First-principles data

r²SCAN predicts that Gd10S19 (P42/n, No. 86) has a calculated least direct gap of 0.83 eV.